{"compound": "PdNi", "space_group": "C2/m", "system": "(001) surface, 8.6 Å film", "method": "WC", "magnetization M [μ_B/atom]": 0.5}
{"compound": "Cr2AgS4", "space_group": "C2/m", "method": "r2SCAN", "magnetization M [μ_B/atom]": 0.7}
{"compound": "(101) tetragonal CoNi4 surface", "space_group": "I4/m", "system": "d_slab = 8.8 Å", "method": "HISS", "remark": "doubtful: the cells may be in different spin or electronic states, so their differences needn't come from the stated change", "magnetization M [μ_B/atom]": 1.1}
{"compound": "Ca2IrRhO6", "space_group": "C2/m", "method": "r2SCAN", "remark": "doubtful", "magnetization M [μ_B/atom]": 0.0}